Computed values

amorphous InGaZnO4, In atom (bonded to 6 O at 2.12 to 2.30 Å), quenched, defect-free, sample ID 2 / r²SCAN (remark: such values missed their lab check, which had only other elements; a learned potential made the glass) / quadrupole coupling C_Q of ¹¹⁵In: 114 MHz / field-gradient asymmetry η: 0.64
amorphous In-Ga-Zn oxide (In:Ga:Zn = 3:1:2), In atom (bonded to 6 O; 3.87 Å from the defect) at interstitial H (charge +1; as a hydroxyl; nearest metals Zn at 2.3 Å, Ga at 2.4 Å, Zn at 2.7 Å, In at 2.8 Å and Ga at 2.9 Å) / LAK on r2SCAN geometries (remark: such values missed their lab check, which had only other elements; a learned potential made the glass) / quadrupole coupling C_Q of ¹¹⁵In: -224 MHz